First-principles data

We ran PET-MAD-S 1.6 (machine-learned potential) on a Ru-for-In substitution (RuIn) in B2 PdIn (1 in 16) and found that its substitution energy is 1.95 eV. We ran LDA on a Co-for-Ge substitution (CoGe) in Cr3Ge (Pm-3n) (1 in 8) (remark: doubtful: it includes the strain energy of another functional's geometry) and found that its substitution energy is 0.92 eV.